{"compound": "orthorhombic AlSeI", "space_group": "Pnma, no. 62", "method": "r2SCAN+rVV10", "E_form [eV per atom]": -0.89}
{"compound": "trigonal Hf3V6C8", "space_group": "P-31m, no. 162", "system": "no spin", "method": "DFT-r2SCAN", "G [GPa]": 176, "Young's modulus of elasticity [GPa]": 424}
{"compound": "tetragonal Rh4Ga3Sn", "space_group": "P4/mmm, no. 123", "method": "DFT-PBEsol", "incompressibility [GPa]": 198}
{"compound": "rhombohedral Ga2HfSe4", "space_group": "R3m, no. 160", "method": "DFT-r2SCAN", "incompressibility [GPa]": 24}